- wz-AlN:Ga,Lu with 16.7% Ga and 16.7% Lu as percentages of all cation sites, zero external stress, random alloy modelled by one Al32Ga8Lu8N48 SQS: r²SCAN+rVV10 average effective coordination number of N 3.8, average bond length lav of N 1.933 Å
- rocksalt (RS) Al0.67Sc0.33N supercell with substitutional doping of 4.17 Ti per 100 cations and 4.17 C per 100 anions, zero external stress, random alloy modelled by one Al30Sc16Ti2C2N46 SQS: r²SCAN+rVV10 average effective coordination number of N 5.8, average bond length lav of N 2.103 Å, average effective coordination number of C 5.7, average bond length lav of C 2.083 Å
- gadolinium-doped zinc blende Al0.83Sc0.17N, 4.17 at.% on the cation sublattice, zero external stress, random alloy modelled by one Al38Sc8Gd2N48 SQS: r²SCAN+rVV10 average effective coordination number of N 3.8, average bond length lav of N 1.929 Å
- Ga0.75Sc0.25N (wurtzite), B content 16.7% of cation sites, zero external stress, random alloy modelled by one Ga28Sc12B8N48 SQS: r²SCAN+rVV10 average effective coordination number of N 3.1, average bond length lav of N 1.834 Å
- wurtzite AlN with Ga on 12.5% of the cation sites and La on 12.5% of the cation sites, stress-free, one quasi-random Al36Ga6La6N48 cell: r²SCAN+rVV10 average effective coordination number of N 3.6, average bond length lav of N 1.922 Å
- Ca/Ta co-doped zinc-blende GaN (8.33% Ca and 4.17% Ta, as fractions of cation sites), zero external stress, random alloy modelled by one Ga42Ca4Ta2N48 SQS: r²SCAN+rVV10 average effective coordination number of N 3.8, average bond length lav of N 1.958 Å
- rock salt GaN with Zn on 4.17% of the cation sites and Ta on 2.08% of the cation sites, stress-free, one quasi-random Ga45Zn2TaN48 cell: r²SCAN+rVV10 average effective coordination number of N 5.9, average bond length lav of N 2.108 Å
- wz-AlN:Mg,Ta with 16.7% Mg and 8.33% Ta as percentages of all cation sites, (0001) film, εxx = εyy = -3%, single SQS cell (Al36Mg8Ta4N48): r²SCAN+rVV10 average effective coordination number of N 3.9, average bond length lav of N 1.892 Å